[r2SCAN ΔSCF on r2SCAN+rVV10 geometries] amorphous SiO2 with 4.1 Si-CH3 per nm², surface C atom (bonded to 3 H, and to C of the adsorbate; 0.7 Å above the adsorbate-free surface's top heavy atom) beside reacted acetylacetone (enol) (turned into C6H11O2 (with CH3 from the slab, on Si)), coverage 0.69 per nm² (remark: its lab check passed, but had no case like this; one small patch, and a learned potential made the glass; other products may be lower): C 1s binding energy (referenced to the vacuum level of the adsorbate-free surface, calibrated to one measured line) = 289.65 eV
[HSE06 ΔSCF on r2SCAN+rVV10 geometries] clean α-Al₂O₃(0001) slab, C atom (in C4H12NSi; bonded to 3 H and Si; C-Si 1.84 Å) of the adsorbed product of the step SiMe2(NMe2)2 → SiMe2(NMe2)* + NMe2*, adsorbate coverage of 0.73 per nm² (remark: its lab check passed, but had no case like this; the product may have lower forms): C 1s binding energy (referenced to the vacuum level of the adsorbate-free surface, calibrated to one measured line) = 288.59 eV
[PBEsol ΔSCF on r2SCAN+rVV10 geometries] bare Mo(110), C atom (in CH3; bonded to 3 H, and to 3 Mo of the surface) of reacted AlHMe2 (split into CH3Al (on Mo), H (on Mo) and CH3 (on Mo)), coverage 0.89 per nm² (remark: its lab check passed, but had no case like this; other products may be lower): binding energy Eb of the carbon 1s level with respect to the Fermi energy after calibration to one experimental line = 284.30 eV
[RPBE ΔSCF on r2SCAN+rVV10 geometries] bare Ru(0001), C atom (bonded to 3 H and N; one of 6 alike) of intact adsorbed SiH(NMe2)3, coverage 0.99 per nm² (remark: its lab check passed, but had no case like this; at best metastable, as a reacted form is lower): binding energy Eb of the carbon 1s level with respect to the Fermi energy after calibration to one experimental line = 285.79 eV
[HSE06 ΔSCF on r2SCAN+rVV10 geometries] hydroxylated monoclinic HfO2(-111), with 2.3 terminal OH and 2.3 bridging OH per nm², C atom (bonded to H and 2 O) of intact adsorbed HCOOH, coverage 0.76 per nm² (remark: its lab check passed, but had no case like this; at best metastable, as a reacted form is lower; less sure, as electrons probably drifted into a level that the hole pulls down): C 1s binding energy (referenced to the vacuum level of the adsorbate-free surface, calibrated to one measured line) = 294.84 eV